Computed values

MACE-MPA-0 (machine-learned potential) predicts that a neutral Y vacancy (V_Y) (next to 4 Bi and 2 S) in Bi4Y5S in I4/m (30 atoms per supercell, pure elements as reference) has a formation energy of 2.2 eV.
DFT (PBEsol) gives a neutral Mo vacancy (V_Mo) (15-fold site) in Fe3Mo4 in Cmmm (Fe-rich environment, 42 atoms per supercell) (remark: doubtful) a formation energy of 3.6 eV.
r2SCAN meta-GGA predicts that a neutral O vacancy (V_O) in HfMg2O4 in I41/amd (28 atoms per supercell, pure elements as reference) (remark: doubtful: two programs disagree under PBEsol) has a formation energy of 7.2 eV.
PET-MAD-S 1.6 (machine-learned potential) gives a neutral Cu-on-In antisite in Au7CuIn2Sb2 in C2/m (24-atom cell, from the pure elements) a formation energy of 1.5 eV.
DFT (PBEsol) predicts that a neutral Se vacancy (V_Se) (next to 2 Mg and 2 Mn) in MnMg2Se3 in Cm (30 atoms per supercell, pure elements as reference) (remark: not the ground state; doubtful: it relaxed to a cell whose proportions differ from the given one's by over 8%) has a formation energy of 3.8 eV.
PET-OMat-S+D3(BJ) (machine-learned potential) gives a neutral Ti interstitial in TiSn3S6Se2 in P-3m1 (36-atom cell, from the pure elements) a formation energy of -1.8 eV.
r2SCAN meta-GGA predicts that a neutral N vacancy in Zr4BN3 in Pm-3m (32-atom cell, from the pure elements) (remark: doubtful) has a formation energy of 3.8 eV.
r²SCAN+SOC gives neutral antisite Pd on the In sublattice (Pd_In) (next to 6 In, 4 Ir and 4 Pd) in In4Pd3Ir in P4/mmm (32 atoms per supercell, pure elements as reference) (remark: doubtful: it includes the strain energy of another functional's geometry) a formation energy of 0.5 eV.
r2SCAN meta-GGA gives a neutral Zr vacancy in HfZrN2 in Pmmn (32-atom cell, from the pure elements) a formation energy of 3.8 eV.
DFT-LDA predicts that a neutral Sc vacancy (V_Sc) in InIrSc2O8 in Cmmm (24 atoms per supercell, pure elements as reference) (remark: doubtful: it includes the strain energy of another functional's geometry) has a formation energy of 13.5 eV.
DFT (PBEsol) predicts that neutral antisite At on the Cl sublattice (At_Cl) in PbCs2Cl2At2 in I4/mmm (35 atoms per supercell, pure elements as reference) has a formation energy of 1.4 eV.
DFT (PBEsol) predicts that a neutral Zn vacancy (V_Zn) in ZnPt2MgBa in I-4m2 (25 atoms per supercell, pure elements as reference) has a formation energy of 1.6 eV.
DFT (PBEsol) gives a neutral Sb vacancy in BaZnBiSb in C2/m (32-atom cell, from the pure elements) a formation energy of 2.0 eV.
r2SCAN meta-GGA predicts that a neutral Mn vacancy (V_Mn) in a sheet of MnTaTe2 (32 atoms per supercell, pure elements as reference) (remark: doubtful: it includes the strain energy of another functional's geometry) has a formation energy of -0.5 eV.
r²SCAN+SOC predicts that a neutral In vacancy (V_In) (site 1 of 4) in AlGaIn4Sb6 in P3m1 (36 atoms per supercell, pure elements as reference) (remark: doubtful: it includes the strain energy of another functional's geometry) has a formation energy of 2.5 eV.
PET-OMat-S (machine-learned potential) gives a neutral Sn vacancy in SnSCNF in Pnma (40-atom cell, from the pure elements) (remark: doubtful: it includes the strain energy of another functional's geometry) a formation energy of 3.3 eV.
PET-MAD-S 1.6 (machine-learned potential) gives neutral antisite W on the Mo sublattice (W_Mo) (next to 2 Ta and 6 W) in Mo6W5Ta in Immm (24 atoms per supercell, pure elements as reference) a formation energy of 0.0 eV.
PET-MAD-S 1.6 (machine-learned potential) gives neutral antisite Al on the Ti sublattice (Al_Ti) in AlPt2Ti in P4/mmm ((001) biaxial strain ε = -1%, 48-atom cell, relative to the pure elements) a formation energy of 0.3 eV.
WC gives a neutral Se vacancy (V_Se) (site 4 of 4) in Sn4PbMgSe6 in P2/m (24 atoms per supercell, pure elements as reference) (remark: doubtful: it includes the strain energy of another functional's geometry) a formation energy of 2.3 eV.
PET-OMat-S (machine-learned potential) gives a neutral Rh vacancy (site 2 of 2) in ScZrRh6 in P4/mmm (32-atom cell, from the pure elements) a formation energy of 1.8 eV.
DFT (PBEsol) gives a neutral Sr vacancy in Sr2Ir5Ge4 in Fmmm (33-atom cell, from the pure elements) a formation energy of 3.6 eV.
r²SCAN+SOC gives a neutral Sn vacancy (V_Sn) in BiSn2Pd9 in P4/mmm (24 atoms per supercell, pure elements as reference) a formation energy of 3.1 eV.
SevenNet-0 (machine-learned potential) gives a neutral C vacancy (5-fold site) in CsNaC2 in Pbcm (32-atom cell, from the pure elements) (remark: doubtful: a label or description may not fit the structure that was computed) a formation energy of 2.8 eV.
optB88-vdW gives a neutral As vacancy in SrAg6As2 in P4/mmm (36-atom cell, from the pure elements) (remark: doubtful: it includes the strain energy of another functional's geometry) a formation energy of 0.4 eV.